Simulation summary

compound	space group	system	method	remark	result
BaSrCrTaO6	F-43m	-	HSE12	not the ground state	net moment 0.30 μB per atom
RbAcSeTe	R3m	-	PET-OMat-S (machine-learned potential)	-	volume 40.6 Å³ per atom
LiOsF₆	P312	-	PBEsol+U	-	largest spin moment on one atom 2.014 μB
InGaAlN₃	Cm	+1.6% biaxial strain parallel to (010), zero out-of-plane strain	TM	-	computed smallest direct gap 1.047 eV
Pb₄SSe₂Te	R3m	at 6 gigapascals	DFT-HSE06	-	lowest optical phonon at the zone centre (negative if imaginary) 44.73 cm⁻¹
MgV₂O₆ (magnesium metavanadate)	C2/m	biaxially strained by +0.8% in the (001) plane	DFT-PBEsol	-	long-wavelength refractive index (mean over directions) 2.018
TaRhAgCu	F-43m	-	DFT-PBEsol	doubtful: the cell is unstable against strain in DFT	elastic constant C11 179.6 GPa; elastic constant C12 216.8 GPa; elastic constant C44 64.69 GPa
Ba₃SrAg₄P₂As₂	Cm	-	DFT-PBEsol	-	transverse speed of sound in a polycrystal 2.336 km/s; elastic Debye temperature 263.1 K
AuGaTe₂	P1	-	DFT-r2SCAN	doubtful: it relaxed to a cell whose proportions differ from the given one's by over 8%	mean electronic relative permittivity 9.778; long-wavelength refractive index (mean over directions) 3.127
Cs₂PdPt₂Se₄	Fmmm	-	DFT-PBEsol	-	longitudinal speed of sound in a polycrystal 2.134 km/s; transverse speed of sound in a polycrystal 1.093 km/s; elastic Debye temperature 119.2 K
Ba₃SrPd₄Ag₂	C2	-	PET-OMAD-S (machine-learned potential)	-	bulk modulus 52 GPa
YSi	Cmcm	on the lattice of LuSi	DFT-r2SCAN	-	density of states within about 0.2 eV of the Fermi level 0.475 states/eV per atom; mean Fermi velocity 4.578 10⁵ m/s
GaBP2	R3m	+1% biaxial strain in the (10-10) plane	MACE-MPA-0 (machine-learned potential)	-	energy relative to the unstrained cell 1.885 meV/atom; mean in-plane stress, positive in tension 1.891 GPa
CuCo₂Al₃	P4/mmm	-	MS2	doubtful: it includes the strain energy of another functional's geometry	energy of formation -0.51 eV per atom
Zr2Ta2CoIrSi4	C222	-	PBEsol+SOC	-	net moment 0.12 μB per atom
Ti2HfMoC4	P2/m	-	DFT-r2SCAN	-	mean distance from the Hf site to its 6 nearest neighbours 2.245 Å
TeS₂ (tellurium disulfide)	C2	biaxially strained by +3.6% in the (100) plane	vdW-DF-cx	doubtful: it relaxed to a cell whose proportions differ from the given one's by over 8%	energy relative to the unstrained cell 10.70 meV/atom; mean in-plane stress, positive in tension 1.984 GPa
sinoite (disilicon dinitride oxide)	-	-1% uniaxial deformation along [001]	DFT-r2SCAN	-	lowest optical phonon at the zone centre (negative if imaginary) 191.3 cm⁻¹; mean lattice thermal conductivity at 300 K 94.30 W/(m K); mean lattice thermal conductivity at 300 K with a single isotope of each element 95.93 W/(m K)
HgMn₄S₂Te₃	R3m	-	DFT-r2SCAN	not the ground state	energy of formation -0.62 eV per atom
InAl₂AsP₂	P3m1	-	PET-MAD-S 1.6 (machine-learned potential)	without LO-TO splitting	top optical phonon 432 cm⁻¹
RuWP₂	P6₃/mmc	-	DFT-PBEsol	-	elastic constant C33 475.6 GPa; elastic constant C44 170.0 GPa; Poisson's ratio (Hill average) 0.320; longitudinal speed of sound in a polycrystal 6.114 km/s; transverse speed of sound in a polycrystal 3.146 km/s; elastic Debye temperature 434.6 K
MoGe₂C₃	P3m1	at the lattice parameters of MoSi₂C₃	DFT-r2SCAN	-	density of states within about 0.2 eV of the Fermi level 0.176 states/eV per atom
Si₂Te₃ (silicon telluride)	P-31m	-	r2SCAN+rVV10	-	volume 28.2 Å³ per atom
Ba2TiPtO6	Fm-3m	-	DFT-PBEsol	-	shear modulus (Hill average) 96.42 GPa; Young's modulus (Hill average) 245.8 GPa; elastic constant C11 313.5 GPa; elastic constant C12 115.6 GPa; elastic constant C44 94.75 GPa